Calculated properties

r2SCAN+rVV10 run on Mg-Hf co-doped wurtzite GaN with 8.33% Mg and 8.33% Hf on the cation sites, (0001) film at -2% biaxial strain, one quasi-random Ga40Mg4Hf4N48 cell finished: average Z*_Born(N) for directions perpendicular to c = -2.64 e, average Born effective charge of N along the c axis = -2.81 e
r2SCAN+rVV10 run on wurtzite-structure Al0.75Sc0.25N with 6.25% cation-site occupancy by silicon and 2.08% charge-compensating metal-site vacancies, (0001) film at -2% biaxial strain, one quasi-random Al32Sc12Si3N48 cell finished: average Z*_Born(N) for directions perpendicular to c = -2.70 e, average Born effective charge of N along the c axis = -2.83 e
r2SCAN+rVV10 run on wurtzite Al0.83Sc0.17N with 16.7% Y on the cation sublattice, stress-free, one quasi-random Al32Sc8Y8N48 cell finished: average Z*_Born(N) for directions perpendicular to c = -2.79 e, average Born effective charge of N along the c axis = -2.92 e
r2SCAN+rVV10 run on wurtzite-structure Al0.75Sc0.25N with 6.25% cation-site occupancy by hafnium and 2.08% charge-compensating metal-site vacancies, (0001) film at 0% biaxial strain, one quasi-random Al32Sc12Hf3N48 cell finished: average Z*_Born(N) for directions perpendicular to c = -2.74 e, average Born effective charge of N along the c axis = -2.97 e
r2SCAN+rVV10 run on B-Lu co-doped wurtzite AlN with 16.7% B and 16.7% Lu on the cation sites, stress-free, one quasi-random Al32B8Lu8N48 cell finished: average Z*_Born(N) for directions perpendicular to c = -2.64 e, average Born effective charge of N along the c axis = -2.79 e
r2SCAN+rVV10 run on wurtzite GaN with Ca on 12.5% of the cation sites and Si on 12.5% of the cation sites, stress-free, one quasi-random Ga36Ca6Si6N48 cell finished: average Z*_Born(N) for directions perpendicular to c = -2.67 e, average Born effective charge of N along the c axis = -2.76 e
r2SCAN+rVV10 run on Zn-Ti co-doped wurtzite AlN with 8.33% Zn and 8.33% Ti on the cation sites, (0001) film at -1% biaxial strain, one quasi-random Al40Zn4Ti4N48 cell finished: average Z*_Born(N) for directions perpendicular to c = -2.59 e, average Born effective charge of N along the c axis = -2.79 e
r2SCAN+rVV10 run on Mg-Mo co-doped wurtzite GaN with 25% Mg and 8.33% Mo on the cation sites, stress-free, one quasi-random Ga32Mg12Mo4N48 cell (remark: the gap is narrow, which makes responses unsure) finished: average Z*_Born(N) for directions perpendicular to c = -2.58 e, average Born effective charge of N along the c axis = -2.75 e